Formula, System, Functional, Remark, Hf 4f7/2 core-electron binding energy (CEBE) from the adsorbate-free substrate's vacuum level on a scale anchored to one measured line [eV]
surface-hydroxylated m-HfO2(-111) (2.3 OH_t and 2.3 OH_br per nm²), "Hf atom (in HfI3; bonded to 3 I, and to 3 O of the surface) of the adsorbed product of the step O-H* + HfI4 → O-HfI3* + HI, coverage 0.76 per nm²", HSE06 ΔSCF on r2SCAN+rVV10 geometries, "its lab check passed, but had no case like this; its calibration, in a metal, may not carry over; the product may have lower forms; less sure for a transition metal in a compound", 21.69